First-principles data

cubic yttrium oxide [Ia-3], complex of a Si-on-Y substitution and a native O interstitial, charge -1, on the Y site with 6 O at 2.25 to 2.33 Å, atom: Y with 7 O at 2.23 to 2.77 Å, 2.3 Å from the defect | DFT-r2SCAN | ground-state Bader charge of Y: 2.21 e | change in Y Bader charge relative to the perfect crystal: 0.01 e
one yttrium atom on an unsupported 1H-MoS2 monolayer with two neighbouring sulfur vacancies on the upper side, landing site when arriving from above | r2SCAN+rVV10 | QB(Y): 1.63 e | μ_Y (Hirshfeld): 0.20 Bohr magnetons | spin moment of the whole cell (N↑ − N↓): 1 Bohr magnetons | shortest Y–S distance d_min: 2.89 Å | shortest Y–Mo distance d_min: 2.90 Å
added Y atom in a-Si4O5N2, total cell charge +2, mean over cells of the lowest-energy site | DFT-r2SCAN (remark: a learned potential made the glass) | QB(Y): 2.28 e | spin moment of the whole cell (N↑ − N↓): 1 Bohr magnetons
one Y atom on free-standing monolayer 1T-TiS2 with two S vacancies, one in each face and as close as they can be, where it lands | r2SCAN+rVV10 | QB(Y): 1.92 e | μ_Y (Hirshfeld): 0.01 Bohr magnetons | spin moment of the whole cell (N↑ − N↓): 5 Bohr magnetons | shortest Y–S distance d_min: 2.63 Å | shortest Y–Ti distance d_min: 3.06 Å
an extra Y atom in organosilicate glass (SiCOH) with two methyl groups to three Si, charge 0, mean over cells' lowest sites | DFT-r2SCAN (remark: the glass is a bond-switching model) | QB(Y): 2.12 e | spin moment of the whole cell (N↑ − N↓): 1 Bohr magnetons
an extra Y atom in amorphous Si3N4, charge +3, mean over cells' lowest sites | DFT-r2SCAN (remark: a learned potential made the glass; the guest binds to a flaw of the glass in some cells) | QB(Y): 2.12 e | spin moment of the whole cell (N↑ − N↓): 0 Bohr magnetons
ordered Hf0.5Zr0.5O2 [Pc], complex of an Y-on-Zr substitution and a vacancy on the O sublattice, polar orthorhombic phase, Hf and Zr in alternate (001) planes, charge +1, on the O site with 2 Zr at 2.04 to 2.16 Å and 1 Hf at 2.13 Å, atom: Y with 7 O at 2.18 to 2.87 Å, part of the defect | DFT-r2SCAN | ground-state Bader charge of Y: 2.22 e
lone yttrium atom on a free-standing one-layer 1T-PtS2 membrane with one missing S atom in the top face, landing site when arriving from above | r2SCAN+rVV10 | QB(Y): 1.80 e | μ_Y (Hirshfeld): 0.15 Bohr magnetons | spin moment of the whole cell (N↑ − N↓): 1 Bohr magnetons | shortest Y–Pt distance d_min: 2.61 Å
added Y atom in a-TaN, optimized from starting points in the largest free-volume pockets, avg. over sites | DFT-r2SCAN (remark: a learned potential made the glass) | Bader effective charge of Y at its stable site, positive for electron loss: 1.81 e | Bader volume of Y at rest: 12.7 Å^3 | m_Y at the local minimum: 0.0 Bohr magnetons | minimum interatomic distance to Y at its resting site: 2.26 Å
added Y atom in a-InGaZnO4, charge state +3, averaged over cells | DFT-r2SCAN (remark: a learned potential made the glass) | Q_Bader(Y) at the initial minimum of the migration path: 2.28 e | net magnetic moment (spin) before the hop: 0 Bohr magnetons | closest-atom distance from Y at the starting site for migration: 2.15 Å | elastic strain energy of the glass network at the start of migration: 5.04 eV
Y_Ta substitutional defect in amorphous Ta36Si14N50, site-averaged | DFT-r2SCAN (remark: a learned potential made the glass) | QB(Y): 1.89 e | Bader region volume of the Y atom: 12.1 Å^3 | magnetic moment of Y: 0.0 Bohr magnetons | shortest interatomic distance from Y: 2.26 Å
one Y atom on a freestanding ML h-BN membrane with a single B-site vacancy (V_B), adatom at its binding site | r2SCAN+rVV10 | QB(Y): 1.95 e | μ_Y (Hirshfeld): 0.00 Bohr magnetons | spin moment of the whole cell (N↑ − N↓): 0 Bohr magnetons | shortest Y–N distance d_min: 2.09 Å
added Y atom in a-W2N, optimized from starting points in the largest free-volume pockets, avg. over sites | DFT-r2SCAN (remark: a learned potential made the glass) | Bader effective charge of Y at its stable site, positive for electron loss: 1.84 e | Bader volume of Y at rest: 12.8 Å^3 | m_Y at the local minimum: 0.0 Bohr magnetons | minimum interatomic distance to Y at its resting site: 2.26 Å
GaP (gallium phosphide) [F-43m], Ga-site Y at the (111) ISF, charge state 0 | r2SCAN (VASP) | Bader charge of Y at the site nearest the fault plane: 1.8 e | minimum Y–P separation for the site nearest the fault plane: 2.639 Å | off-center displacement of Y at the site closest to the fault plane: 0.12 Å | Bader charge on Y in the bulk-like region far from the fault: 1.8 e | shortest Y–P bond length far from the fault: 2.635 Å | off-center displacement of Y far from the fault: 0.02 Å
Co [P63/mmc], cleavage through a sheet of Y on Co sites in the (0001) plane, 4.78 Y per nm² or 1 per 4 primitive cells of the plane, neutral cell, cut between atomic planes 1.98 Å apart, with Y on the relaxed surface after cleaving | DFT-PBEsol | net Bader charge of yttrium: 1.33 e | closest Y-Co contact: 2.72 Å | z(Y) − z(topmost host atom): 1.16 Å | local magnetic moment on Y: 0.28 Bohr magnetons
an extra Y atom in amorphous SiO2, charge +3, mean over cells' lowest sites | DFT-r2SCAN (remark: a learned potential made the glass) | QB(Y): 2.37 e | spin moment of the whole cell (N↑ − N↓): 0 Bohr magnetons
added Y atom in a-TiN, optimized from starting points in the largest free-volume pockets, avg. over sites | DFT-r2SCAN (remark: a learned potential made the glass) | Y Bader charge in the transition state for the lowest-barrier migration hop: 1.81 e | Bader volume of Y at the saddle point of the lowest-barrier hop: 14.4 Å^3 | local magnetic moment of Y at the transition state of the lowest-barrier jump: 0.0 Bohr magnetons | NN distance of Y (saddle point, lowest-barrier hop): 2.23 Å
W (tungsten) [Im-3m], Y replacing W at the coherent twin interface with (112) twin plane | DFT-r2SCAN | Bader charge of Y at the site nearest the fault plane: 1.34 e | nearest-neighbor distance of Y on the site nearest the fault plane: 2.837 Å | Bader charge on Y in the bulk-like region far from the fault: 1.29 e | shortest interatomic distance to Y at a site far from the fault: 2.812 Å | relaxation volume at a bulk-like site far from the fault plane: 6.9 Å^3
single Y atom on free-standing monolayer 1H-TaS2 with one S of the top layer substituted by O, landing site when arriving from above | rev-vdW-DF2 | QB(Y): 1.85 e | μ_Y (Hirshfeld): 0.00 Bohr magnetons | spin moment of the whole cell (N↑ − N↓): 0 Bohr magnetons | shortest Y–O distance d_min: 2.06 Å | shortest Y–S distance d_min: 2.53 Å | shortest Y–Ta distance d_min: 3.20 Å
gaseous tris(cyclopentadienyl)yttrium (YCp3), Y atom (bonded to 15 C), isolated molecule | r2SCAN on r2SCAN+rVV10 geometries | ground-state Bader charge of Y: 1.94 e | Bader charge on Y in the core-hole state, including the charge of the hole: 1.99 e
GaAs [F-43m], Y on Ga's site at the antiphase boundary on (110), after sliding sideways from the ideal structure, charge 0 | r2SCAN (VASP) | Bader charge of Y at the site nearest the fault plane: 1.7 e | minimum Y–As separation for the site nearest the fault plane: 2.684 Å | off-center displacement of Y at the site closest to the fault plane: 1.03 Å | Bader charge on Y in the bulk-like region far from the fault: 1.8 e | shortest Y–As bond length far from the fault: 2.714 Å | off-center displacement of Y far from the fault: 0.02 Å
Cu [Fm-3m], Y on Cu's site at the top of the slip by 1/6[11-2] on (111) | DFT-r2SCAN | Bader charge of Y at the site nearest the fault plane: 1.52 e | nearest-neighbor distance of Y on the site nearest the fault plane: 2.638 Å | Bader charge on Y in the bulk-like region far from the fault: 1.51 e | shortest interatomic distance to Y at a site far from the fault: 2.656 Å | relaxation volume at a bulk-like site far from the fault plane: 16.6 Å^3